r2SCAN meta-GGA run on rhombohedral Rh3Te8 [No. 148], P on the Te site (P(Te)) (4-fold site), 1-in-24 replacement finished: DOS within ~0.4 eV of EF = 0.279 states/eV per atom
DFT (PBEsol) run on W5Al6 [Cmmm] finished: DOS within ~0.4 eV of EF = 0.540 states/eV per atom
r2SCAN-L run on Au12Ge [Im-3], Cu substituting for Au, 4.17% Cu (remark: doubtful) finished: DOS within ~0.4 eV of EF = 0.355 states/eV per atom
TPSS run on hexagonal BaW3Se3 [No. 176] (remark: doubtful) finished: DOS within ~0.4 eV of EF = 0.359 states/eV per atom
HSE06 hybrid DFT run on orthorhombic Ba2MgAl3Ge4 [No. 21], Pb on the Al site (Pb(Al)) (5-fold site), 1-in-9 replacement finished: DOS within ~0.4 eV of EF = 0.253 states/eV per atom
r2SCAN meta-GGA run on W2Mo2Si6GeC9 [Pm], close pair finished: DOS within ~0.4 eV of EF = 0.351 states/eV per atom
r2SCAN meta-GGA run on rhombohedral Fe3Te8 [No. 148] finished: DOS within ~0.4 eV of EF = 0.416 states/eV per atom, spin polarization around the Fermi energy = -1.32 %, largest local magnetic moment (spin contribution) = 1.812 Bohr magnetons
r2SCAN+SOC run on hexagonal Y3Sc2Sb3 [No. 193], La on the Y site (La(Y)), with 5.56% lanthanum finished: DOS within ~0.4 eV of EF = 0.772 states/eV per atom
HSE06 hybrid DFT run on Zr2NiAu3Al2 [P3m1], Ti substituting for Zr (next to 6 Al, 7 Au and 1 Ni), 25% Ti finished: DOS within ~0.4 eV of EF = 0.369 states/eV per atom
DFT (PBEsol) run on ScZr3N [Pm-3m], neutral Sc vacancy, 35-atom cell finished: DOS within ~0.4 eV of EF = 0.873 states/eV per atom
DFT (PBEsol) run on PtCo5Al6 [Cmmm] finished: DOS within ~0.4 eV of EF = 0.501 states/eV per atom, spin polarization around the Fermi energy = 21.81 %, largest local magnetic moment (spin contribution) = 0.339 Bohr magnetons
DFT (PBEsol) run on Ga2AlN2P [P63mc], Hg substituting for Ga (3-fold site), 25% Hg finished: DOS within ~0.4 eV of EF = 0.171 states/eV per atom
r2SCAN meta-GGA run on La4BiAsPTe [P2/m] finished: DOS within ~0.4 eV of EF = 0.334 states/eV per atom, E_mix (ref. La4BiAs2Te and La4BiP2Te, both P2/m) = 0.177 meV atom⁻¹
r2SCAN+SOC run on Ti6AuAs2 [P31m] finished: DOS within ~0.4 eV of EF = 0.708 states/eV per atom
r2SCAN meta-GGA run on tetragonal Ca2Pd4SnSi3 [No. 115], Al on the Si site (Al(Si)) (5-fold site), 1-in-12 replacement finished: DOS within ~0.4 eV of EF = 0.447 states/eV per atom
DFT (PBEsol) run on monoclinic Sc4GeTe4 [No. 12] finished: DOS within ~0.4 eV of EF = 0.195 states/eV per atom